BaLaIn4 in Pmma; r2SCAN meta-GGA; total magnetic moment per atom 0.13 μB per atom
Sr$_3$Lu$_2$O$_5$Cl$_2$ in I4/mmm; r2SCAN meta-GGA; total magnetic moment per atom 0.00 μB per atom
LiAl2SbO6 in Pmn21; r2SCAN meta-GGA; total magnetic moment per atom 0.00 μB per atom
FeTiO3 in Immm; r2SCAN+U; total magnetic moment per atom 0.40 μB per atom
Eu$_2$BeSi$_3$ in Fmmm; r2SCAN meta-GGA; total magnetic moment per atom 2.37 μB per atom
rhodium(III) oxide hydroxide in Pmn2$_1$; r2SCAN+rVV10; total magnetic moment per atom 0.00 μB per atom
ErCo4B4 in P42/nmc; DFT (PBE) (remark: 4f moments left out); total magnetic moment per atom 0.00 μB per atom
RbAuS in Cmcm; r2SCAN+rVV10; total magnetic moment per atom 0.00 μB per atom